Simulation summary

formula & system & functional & remark & lowest eigenvalue of the elastic dipole tensor in charge state 0 (positive for lattice expansion) [eV] & intermediate principal elastic dipole component, charge 0 (sign convention: positive = expansive) [eV] & largest principal value of the elastic dipole tensor in charge state 0 (positive for lattice expansion) [eV] \\
\hline
ferroelectric orthorhombic HfO$_{2}$ & $\mathrm{V_{O}}$–$\mathrm{Y_{Hf}}$ complex, in its lowest form at each charge & HSE06 hybrid DFT & the supercell may bias an open shell's anisotropy; not checked against measurements & 4.3 & 5.0 & 8.0 \\